Task: estimate the CCSD(T)//ωB97X-D3(BJ) result for the gas-phase dissociative ionization e⁻ + AlCpH2 → AlH2⁺ + Cp + 2 e⁻ (remark: not checked against measurements).
Answer: thermochemical threshold energy at 0 K 10.51 eV

Task: estimate the r2SCAN-D4//ωB97X-D3(BJ) result for the electron-attachment-induced fragmentation of vapor-phase MoO2H into MoO2⁻ and neutral H (remark: not checked against measurements).
Answer: thermochemical threshold energy at 0 K 1.04 eV